Calculated properties

Compound & Space group & System & Theory & Remark & 295 K Hall concentration (unsigned, from the mean Hall coefficient) [×10²² cm⁻³] & Hall-effect mobility at 295 K per nm of carrier mean free path [cm² V⁻¹ s⁻¹] \\
\hline
NbPdSi & Pnma & r2SCAN structure, axes b < a < c & HSE06 + Boltzmann transport with a constant mean free path & the same calculation in r2SCAN missed its lab check & 1.86 & 1.76 \\
A15 Nb$_3$Si & Pm$\bar{3}$n, #223 & after r2SCAN structural relaxation & HSE06 + Boltzmann transport with a constant mean free path & the same calculation in r2SCAN missed its lab check; the lattice has imaginary phonons at 295 K in one or more functionals & 3.93 & 1.64 \\
V3PN & Cmcm & r2SCAN structure, axes a < c < b & HSE06 + Boltzmann transport with a constant mean free path & the same calculation in r2SCAN missed its lab check & 1.80 & 2.45 \\
Li2Si & R-3m & r2SCAN structure & HSE06 + Boltzmann transport with a constant mean free path & the same calculation in r2SCAN missed its lab check; so anisotropic that a polycrystal's value can lie far from the mean & 1.85 & 1.45 \\
D024 Pd$_3$Hf & - & after r2SCAN structural relaxation & r²SCAN + Boltzmann transport with a constant mean free path & this method missed its lab check; the bands' parts of the mean Hall coefficient nearly cancel, so unequal scattering could change even its sign & 1.72 & 0.981 \\
orthorhombic NiYC$_2$ & Amm2, #38 & r2SCAN-relaxed structure, a < b < c & LAK + Boltzmann transport with a constant mean free path & the same calculation in r2SCAN missed its lab check; the lattice has imaginary phonons at 295 K in one or more functionals; so anisotropic that a polycrystal's value can lie far from the mean & 1.24 & 2.38 \\
tetragonal Rh$_3$P$_2$ & P$\bar{4}$m2, #115 & after r2SCAN structural relaxation & r²SCAN + Boltzmann transport with a constant mean free path & this method missed its lab check; the lattice has imaginary phonons at 295 K in one or more functionals & 8.04 & 0.505 \\
ψ-In$_2$Au$_3$ & - & after r2SCAN structural relaxation & r²SCAN+SOC + Boltzmann transport with a constant mean free path & the same calculation in r2SCAN missed its lab check; the lattice has imaginary phonons at 295 K in one or more functionals & 7.08 & 0.661 \\
HfSiSe & P4/nmm & r2SCAN structure & HSE06 + Boltzmann transport with a constant mean free path & the same calculation in r2SCAN missed its lab check; so anisotropic that a polycrystal's value can lie far from the mean & 0.341 & 5.75 \\
BaCu2As2 & I4/mmm & r2SCAN structure & PBEsol + Boltzmann transport with a constant mean free path & the same calculation in r2SCAN missed its lab check & 7.24 & 0.592 \\
SrAu3In3 & Pmmn & r2SCAN structure, axes a < b < c & HSE06 + Boltzmann transport with a constant mean free path & the same calculation in r2SCAN missed its lab check & 3.72 & 0.926 \\
Laves phase Bi$_2$Cs & Fd$\bar{3}$m, #227 & after r2SCAN structural relaxation & PBEsol + Boltzmann transport with a constant mean free path & the same calculation in r2SCAN missed its lab check; without dispersion, so weakly bound layers or chains may lie too far apart & 14.1 & 0.280 \\